Computed values

MgCu2-type Pt2Sr; r2SCAN; lattice parameter a 7.828 Å; vs measured: a = 7.742 Å (Cu2Mg type (C15), X-ray diffraction)
Ti4CN3 (Pm-3m), F substituting for C, 1 in 4; PBEsol; lattice parameter a 4.241 Å; ⟨d⟩ from the doped site to its 6 NNs 2.275 Å; volume change per atom 1.034 %
W2Mo2S5Se3, sheet; r2SCAN; lattice parameter a 3.234 Å; b lattice parameter 11.20 Å; vertical distance between the top and bottom atoms 3.307 Å
In2O3 (P3121); PBEsol; lattice parameter a 5.353 Å; lattice parameter c 7.357 Å; mass density 7.576 g/cm3; nearest-neighbor distance averaged over all atoms 2.134 Å; shortest interatomic distance 2.120 Å; vs measured: In2O3 (bixbyite, Ia-3): density 7.12 g/cm³ (theoretical density from X-ray cell)
SnIn3Au2 (R3m); PBEsol; lattice parameter a 4.648 Å; lattice parameter c 22.77 Å
NiTiSi4 (R-3m); PBEsol; lattice parameter a 3.641 Å; lattice parameter c 22.65 Å
TiSi2O6 (C2), erbium at the titanium position, substituted fraction x = 1/4; PBEsol; lattice parameter a 9.663 Å; b lattice parameter 4.924 Å; lattice parameter c 5.727 Å; ⟨d⟩ from the doped site to its 4 NNs 2.040 Å; volume change per atom 2.968 %
Cs3Rb3Cl3IBr2 (Cmm2); PBEsol; lattice parameter a 5.816 Å; b lattice parameter 17.47 Å; lattice parameter c 8.280 Å
Mo2TaB6 (P6/mmm); PBEsol; lattice parameter a 3.057 Å; lattice parameter c 9.752 Å
Sn2SSe2Te (P3m1), arsenic at the tellurium position, at a (0001) biaxial strain of -1% (ordered structure's axes), site fraction 1/4; PBE+D3(BJ); lattice parameter a 3.816 Å; lattice parameter c 12.09 Å; ⟨d⟩ from the doped site to its 3 NNs 2.718 Å; volume change per atom -0.627 %
HfBe5 (P6/mmm); PBE; lattice parameter a 4.525 Å; lattice parameter c 3.437 Å; vs measured: a = 4.519, c = 3.465 Å (D2d)
Ga3Te4 (I41/amd), aluminum at the gallium position (6-fold site), substituted fraction x = 1/12; PBE; lattice parameter a 8.362 Å; lattice parameter c 11.84 Å; ⟨d⟩ from the doped site to its 6 NNs 2.829 Å; volume change per atom -0.247 %
RuB2, (100) film, thickness ≈ 7 Å; PBEsol; lattice parameter a 4.024 Å; b lattice parameter 4.625 Å; nearest-neighbor distance averaged over all atoms 1.881 Å; vertical distance between the top and bottom atoms 5.552 Å
Ga5AlSiAs5 (R3), close pair; PBE; lattice parameter a 6.955 Å; lattice parameter c 40.41 Å; shortest Si···Si pair distance d_min 4.015 Å
LiMnAs (P4/nmm); PBEsol; lattice parameter a 4.070 Å; lattice parameter c 6.039 Å; vs measured: a = 4.263, c = 6.179 Å (neutron powder diffraction)
WNbCN (Pmm2), bismuth at the tungsten position, Bi doping level: 25%; PBE; lattice parameter a 2.938 Å; b lattice parameter 3.027 Å; lattice parameter c 5.166 Å; ⟨d⟩ from the doped site to its 6 NNs 2.434 Å; volume change per atom 6.342 %